First-principles data

1. rhombohedral PtBe₄Al (No. 166): phonons alone in r2SCAN, at 300 K r2SCAN electron mean free path at room temperature 15.8 nm
2. hexagonal Hf₃CuBe₂Ge₃ (No. 189): phonons alone in r2SCAN, at 300 K r2SCAN electron mean free path at room temperature 10.6 nm